Simulation summary

formula  symmetry  theory  result
Zr2Pd2In  P42/mnm  r²SCAN  ε2 at 3 eV excluding the intraband (Drude) term 14; ε2 at 5 eV excluding the intraband (Drude) term 11
Cu1 Si3 Th2  P-6m2, No. 187  r²SCAN  ε2 at 0.5 eV excluding the intraband (Drude) term 47; ε2 at 0.75 eV excluding the intraband (Drude) term 36; ε2 at 1 eV excluding the intraband (Drude) term 35; ε2 at 1.25 eV excluding the intraband (Drude) term 36; ε2 at 1.5 eV excluding the intraband (Drude) term 26; ε2 at 2 eV excluding the intraband (Drude) term 25
Ba1 Ga5 Pt3  Cmcm, No. 63  r²SCAN  ε2 at 3 eV excluding the intraband (Drude) term 9.8; ε2 at 5 eV excluding the intraband (Drude) term 6.1
In3 Lu5  P6_3/mcm, No. 193  r²SCAN  ε2 at 3 eV excluding the intraband (Drude) term 8.3; ε2 at 5 eV excluding the intraband (Drude) term 8.1
Ag8Ga2Sn  Imm2  r²SCAN  ε2 at 0.5 eV excluding the intraband (Drude) term 135; ε2 at 0.75 eV excluding the intraband (Drude) term 61; ε2 at 1 eV excluding the intraband (Drude) term 41; ε2 at 1.25 eV excluding the intraband (Drude) term 23; ε2 at 1.5 eV excluding the intraband (Drude) term 15; ε2 at 2 eV excluding the intraband (Drude) term 9.7
γ′-Fe3PtN  -  r²SCAN  ε2 at 3 eV excluding the intraband (Drude) term 16; ε2 at 5 eV excluding the intraband (Drude) term 11
La2 P3 Pt7 Sc1  I-4m2, No. 119  r²SCAN  ε2 at 3 eV excluding the intraband (Drude) term 14; ε2 at 5 eV excluding the intraband (Drude) term 9.6
Ge2 La1 Rh3  P6/mmm, No. 191  r²SCAN  ε2 at 0.5 eV excluding the intraband (Drude) term 38; ε2 at 0.75 eV excluding the intraband (Drude) term 42; ε2 at 1 eV excluding the intraband (Drude) term 32; ε2 at 1.25 eV excluding the intraband (Drude) term 24; ε2 at 1.5 eV excluding the intraband (Drude) term 19; ε2 at 2 eV excluding the intraband (Drude) term 22
Hf4Cu2AsP  Pm  r²SCAN  ε2 at 0.5 eV excluding the intraband (Drude) term 37; ε2 at 0.75 eV excluding the intraband (Drude) term 30; ε2 at 1 eV excluding the intraband (Drude) term 20; ε2 at 1.25 eV excluding the intraband (Drude) term 16; ε2 at 1.5 eV excluding the intraband (Drude) term 14; ε2 at 2 eV excluding the intraband (Drude) term 13
Co1 Fe2 Pt1  P4/mmm, No. 123  r²SCAN  ε2 at 0.5 eV excluding the intraband (Drude) term 47; ε2 at 0.75 eV excluding the intraband (Drude) term 66; ε2 at 1 eV excluding the intraband (Drude) term 62; ε2 at 1.25 eV excluding the intraband (Drude) term 44; ε2 at 1.5 eV excluding the intraband (Drude) term 38; ε2 at 2 eV excluding the intraband (Drude) term 33
Al2 C2 Ti1 V3  P3m1, No. 156  r²SCAN  ε2 at 3 eV excluding the intraband (Drude) term 17; ε2 at 5 eV excluding the intraband (Drude) term 15
TiAuIn  P63/mmc  r²SCAN  ε2 at 0.5 eV excluding the intraband (Drude) term 53; ε2 at 0.75 eV excluding the intraband (Drude) term 47; ε2 at 1 eV excluding the intraband (Drude) term 36; ε2 at 1.25 eV excluding the intraband (Drude) term 26; ε2 at 1.5 eV excluding the intraband (Drude) term 20; ε2 at 2 eV excluding the intraband (Drude) term 15
Cu2 In7 La3  Cmmm, No. 65  r²SCAN  ε2 at 0.5 eV excluding the intraband (Drude) term 59; ε2 at 0.75 eV excluding the intraband (Drude) term 47; ε2 at 1 eV excluding the intraband (Drude) term 43; ε2 at 1.25 eV excluding the intraband (Drude) term 29; ε2 at 1.5 eV excluding the intraband (Drude) term 24; ε2 at 2 eV excluding the intraband (Drude) term 19
Au1 Ge1 Te1  Pmn2_1, No. 31  r2SCAN+rVV10  ε2 at 3 eV excluding the intraband (Drude) term 15; ε2 at 5 eV excluding the intraband (Drude) term 7.1
C4 N1 Zr5  R-3m, No. 166  r²SCAN  ε2 at 0.5 eV excluding the intraband (Drude) term 31; ε2 at 0.75 eV excluding the intraband (Drude) term 11; ε2 at 1 eV excluding the intraband (Drude) term 8.4; ε2 at 1.25 eV excluding the intraband (Drude) term 9.9; ε2 at 1.5 eV excluding the intraband (Drude) term 8.3; ε2 at 2 eV excluding the intraband (Drude) term 14
Cu1 Pd2 Zn3  P-3m1, No. 164  r²SCAN  ε2 at 3 eV excluding the intraband (Drude) term 5.5; ε2 at 5 eV excluding the intraband (Drude) term 6.4